{"formula": "In2S5", "sg": "C2/m", "xc": "SevenNet-l3i5+D3(BJ) (machine-learned potential)", "volume per atom [A^3/atom]": 24.0}
{"formula": "Al2CaO4", "sg": "P21/m", "case": "hydrogen incorporated on the oxygen sublattice (site 3 of 4), x_H = 6.25%", "xc": "r2SCAN", "remark": "doubtful", "theoretical HOMO-LUMO energy gap ΔE_HL [eV]": 0.708}
{"formula": "ScAuGa", "sg": "P63/mmc", "case": "neutral Ga-on-Sc antisite, 36-atom cell", "xc": "r2SCAN+D3(BJ)-ATM", "near-Fermi-level density of states (DOS, window half-width ≈ 0.4 eV) [states/eV per atom]": 0.476}
{"formula": "Ga2Zn2SrBa2", "sg": "R-3m", "case": "(11-20) surface, film thickness 11.2 Å", "xc": "r2SCAN", "average nearest-neighbor distance ⟨d_NN⟩ [angstrom]": 2.865, "vertical distance between the film's topmost and bottommost nuclei [angstrom]": 9.611, "minimum nearest-neighbour distance [angstrom]": 2.453}
{"formula": "Pt2S2SeTe", "sg": "P21/m", "case": "bromine incorporated on the sulfur sublattice (site 1 of 2), site fraction 1/8", "xc": "vdW-DF2", "remark": "doubtful: it includes the strain energy of another functional's geometry", "substitution energy [eV]": 0.34}
{"formula": "TiCaGeO5", "sg": "C2/c", "case": "tantalum incorporated on the titanium sublattice, site fraction 1/4", "xc": "r2SCAN+D3(BJ)-ATM", "theoretical widest band gap in the vicinity of the Fermi level [eV]": 3.293, "theoretical HOMO-LUMO energy gap ΔE_HL [eV]": 0.141}
{"formula": "GeTiO4", "sg": "Pmmm", "xc": "GW (G0W0 from HSE06)", "theoretical band-gap energy [eV]": 3.73}
{"formula": "WV9", "sg": "P21/m", "case": "(010) surface, film thickness 4.2 Å", "xc": "PBEsol", "surface energy γ [J m-2]": 2.82}
{"formula": "Ni2MnW", "sg": "I4/mmm", "case": "(100) surface, film thickness 5.3 Å", "xc": "PET-OMat-S (machine-learned potential)", "surface energy γ [J m-2]": 2.64}
{"formula": "Bi2O2S", "sg": "Pnnm", "case": "(100) surface, film thickness 3.8 Å", "xc": "PBEsol", "surface energy γ [J m-2]": 0.41}
{"formula": "Sn2Ir2Ba", "sg": "Cmme", "xc": "r2SCAN+SOC", "near-Fermi-level density of states (DOS, window half-width ≈ 0.4 eV) [states/eV per atom]": 0.552}
{"formula": "AlPt2Mn", "case": "(110)-oriented slab, ≈12 Å thick, Al → In substitution at the outermost Al sites", "xc": "LDA", "near-Fermi-level density of states (DOS, window half-width ≈ 0.2 eV) [states/eV per atom]": 0.466, "spin polarization near the Fermi level [%]": -20.80, "maximum site-projected spin moment [μB]": 4.184}
{"formula": "TiSiSb", "sg": "P4/nmm", "case": "(100) surface, 7.2 Å film", "xc": "vdW-DF-cx", "near-Fermi-level density of states (DOS, window half-width ≈ 0.2 eV) [states/eV per atom]": 0.704}
{"formula": "GeSi7", "sg": "Pmn21", "case": "phosphorus incorporated on the germanium sublattice, site fraction 1/4", "xc": "PET-OMat-S (machine-learned potential)", "substitution energy [eV]": 0.07}
{"formula": "Zn2Ru2CaB", "sg": "P4/mmm", "case": "neutral missing ruthenium atom, pure-element reservoirs, 24-atom supercell", "xc": "PBEsol", "formation enthalpy [eV]": 2.08}
{"formula": "Nb3B2", "sg": "P4/mbm", "case": "gallium incorporated on the niobium sublattice (12-fold site), site fraction 1/18", "xc": "HSE06", "near-Fermi-level density of states (DOS, window half-width ≈ 0.4 eV) [states/eV per atom]": 0.264}